Simulation summary

Formula & System & Method & Remark & net Rh GPC at 200 °C [atoms/nm²] & net Rh GPC at 300 °C [atoms/nm²] \\
\hline
thermal ALD Rh on Rh(111), pulse sequence RhCl3 → O2 → NH3 & doses: 10 Pa for 2 s then 100 Pa for 10 s then 100 Pa for 10 s, with 5 s purges & a mean-field microkinetic model on r²SCAN+rVV10//rev-vdW-DF2 (worse than guessing on published processes) & this model missed its lab check; the slab's lower magnetic state isn't used; no growth of Rh, with solid Rh2O3 favoured; that may be false, as this functional puts deposition too far uphill & 0.00 & 0.11 \\